Calculated properties

Crystal	Symmetry	Functional	Remark	Result
Ag₃Ga₂	C2/m	MACE-MPA-0 (machine-learned potential)	-	atomic volume 18.7 Å^3/atom
Ni₃In	I4/mmm	PET-OMat-S (machine-learned potential)	without LO-TO splitting	highest optical phonon frequency at Γ 251 cm^-1